DFT results

| Crystal | Space group | Case | Functional | Remark | Result |
|---|---|---|---|---|---|
| ZrB₂ | P6/mmm | vacancy-assisted tantalum migration, Zr-site substitutional–vacancy pair, vacancy also on the Zr site | r2SCAN meta-GGA | - | QB(Ta, TS) from Bader charge analysis 1.36 e; local magnetic moment on Ta in the transition state 0 Bohr magnetons; relaxation volume at the saddle point 0.1 Å³; d_min(Ta-B) at the TS 2.19 Å; d_min(Ta-Zr) at the TS 2.76 Å |
| amorphous Ti₃₈B₂₅N₃₇ with one added Ta atom | - | optimized from starting points in the largest free-volume pockets, avg. over sites | r2SCAN meta-GGA | a learned potential made the glass | Bader charge of Ta at rest 1.56 e; atomic volume of Ta at its relaxed site from Bader analysis 13.0 Å³; magnetic moment of Ta at rest 0 Bohr magnetons; first-neighbour distance of the Ta atom at its local energy minimum 2.06 Å |